DFT results

TiN(111), with a full layer of O in the places of the next N, surface O atom (bonded to 3 Ti; level with the surface's top heavy atom; one of 12 alike) by RPBE ΔSCF on r2SCAN+rVV10 geometries (remark: its lab check passed, but had no case like this; an idealized termination) → O 1s XPS peak position on a Fermi-referenced binding-energy scale calibrated with one measured line 529.89 eV
SiO2 (amorphous, 4.1 surface OH per nm²), O atom (in C3H7AlO; bonded to C and Al; accepting an H bond from O) of the adsorbed product of the step O-H* + O-AlMe(OiPr)* → (O)2Al(OiPr)* + CH4 (earlier: AlMe2(OiPr) monomer binds at O-H and loses Me as CH4), coverage 0.69 per nm² by r2SCAN ΔSCF on r2SCAN+rVV10 geometries (remark: its lab check passed, but had no case like this; one small patch, and a learned potential made the glass; the surface is metastable, as it has a lower form; the product may have lower forms) → O 1s BE (vs. E_vac of the adsorbate-free surface, one-point calibration to experiment) 537.51 eV, XPS chemical shift of O 1s from the substrate component -0.70 eV, O 1s XPS shift due to initial-state effects, measured from the substrate's own peak -0.60 eV, relaxation contribution to the O 1s chemical shift with respect to the substrate peak -0.10 eV